First-principles data

dissociation step *CCHCC → *CHC + *C2 on the (110) facet of Mo / r²SCAN+rVV10//rev-vdW-DF2 (remark: not checked against measurements) / energy change of the surface reaction, each species adsorbed on its own: -1.19 eV
bare Ru(0001) surface, reaction [C2H3O2]* + Ru(PhEt)(Et-chd) → [C2H3O2]Ru(PhEt)* + Et-chd (Ru(PhEt)(Et-chd) = (1-ethyl-1,4-cyclohexadiene)(ethylbenzene)ruthenium) at a full inhibitor layer of acetic acid (bound by AcOH → C2H3O2* + ½ H2; 7.6 per nm²), simulation cell cross-section 1.57 nm² / r²SCAN+rVV10 (remark: not checked against measurements) / ΔE_r for non-interacting reactants going to non-interacting products: 2.02 eV
the reaction W((CH3)3CN)* → W* + (CH3)3CN* on W(110) / rev-vdW-DF2 (remark: this method puts whole depositions too far uphill; a bond is so stretched that an adsorbate may be little more than its pieces; a ligand is bound by another atom than usual) / energy change of the surface reaction, each species adsorbed on its own: -0.18 eV
methylated amorphous SiO2 with 2.8 Si-CH3/nm² and 1.4 OH/nm² (model of SiOCH), reaction C-H* + RuO4 → C-(RuO4·H)* at a full inhibitor layer of butyltrihydroxysilane (bound by Si(nBu)(OH)3 → SiC4H11O3* + H*; 2.8 per nm²), less one molecule per cell,, simulation cell cross-section 1.45 nm² / HSE06-D3(BJ)//r²SCAN+rVV10 (remark: not checked against measurements; one patch of a glass that a learned potential made; the slab may have a lower form) / reaction energy from the separated reactants to the adsorbed products: -1.87 eV